Calculated properties

1. AlGa₂P₂Sb (Fmmm, orthorhombic): r2SCAN-L cell volume per atom 19.2 Å3/atom
2. CuHg2AlSe4 (I-4): r²SCAN cell volume per atom 25.3 Å3/atom